Simulation summary

| formula | space group | system | theory | defect formation energy [eV] |
|---|---|---|---|---|
| ordered Ge0.4Si0.6C | Imm2 | neutral Si vacancy (site 1 of 3), 50-atom supercell, elemental reference states | PET-OMat-S (machine-learned potential) | 6.16 |